[r2SCAN] Na2S (P42/mnm): net magnetic moment = 0.0 μB/atom
[r2SCAN] AuAgS (Cmme, no. 67): net magnetic moment = 0.0 μB/atom
[r2SCAN] copper gallium sulfide (CuGaS2) (Pna2_1, no. 33): net magnetic moment = 0.0 μB/atom
[r2SCAN] OsCdSrO5 (C2/c, no. 15): net magnetic moment = 0.0 μB/atom